Computed values

[HSE06 hybrid DFT] C4H6CoN14 (No. 2): calculated direct band gap = 3.64 eV
[HSE06 hybrid DFT] ZnPdO3 (No. 148): calculated direct band gap = 2.90 eV, calculated SOC-corrected band gap = 2.77 eV
[HSE06 hybrid DFT] LiPt(SO4)2 (No. 12): calculated direct band gap = 2.63 eV
[HSE06 hybrid DFT] VOCl3 (Pnma): calculated direct band gap = 3.88 eV, calculated SOC-corrected band gap = 3.87 eV
[r2SCAN+U+rVV10] Fr4CoO4 (No. 12): calculated direct band gap = 1.28 eV, calculated SOC-corrected band gap = 1.25 eV
[HSE06 hybrid DFT] Cd2CoBr6 (No. 162): calculated direct band gap = 3.60 eV
[HSE06 hybrid DFT] KNaSnF6 (No. 33): calculated direct band gap = 7.92 eV, calculated SOC-corrected band gap = 7.88 eV, calculated E_g^dir (with SOC) = 7.92 eV
[HSE06 hybrid DFT] ZrSnO4 (No. 15): calculated direct band gap = 5.22 eV, calculated SOC-corrected band gap = 5.08 eV, calculated E_g^dir (with SOC) = 5.21 eV
[HSE06 hybrid DFT] C19H18O3 (No. 2): calculated direct band gap = 4.06 eV, calculated SOC-corrected band gap = 4.03 eV
[HSE06 hybrid DFT] MgVP4O12 (No. 15): calculated direct band gap = 3.89 eV
[HSE06 hybrid DFT] B2 europium sulfide: calculated direct band gap = 1.03 eV
[HSE06 hybrid DFT] trigonal lithium potassium sulfate: calculated direct band gap = 7.27 eV, calculated SOC-corrected band gap = 7.26 eV
[HSE06 hybrid DFT] LaAl2AmO6 (No. 44): calculated direct band gap = 3.11 eV
[HSE06 hybrid DFT] barium neodymium niobate (No. 12) (remark: 4f levels left out): calculated direct band gap = 4.59 eV
[HSE06 hybrid DFT] CaH3SBr3 (No. 8): calculated direct band gap = 5.62 eV, calculated SOC-corrected band gap = 5.44 eV, calculated E_g^dir (with SOC) = 5.52 eV
[HSE06 hybrid DFT] K6Na2MnW6O24·12H2O (R-3m): calculated direct band gap = 4.03 eV, calculated SOC-corrected band gap = 4.01 eV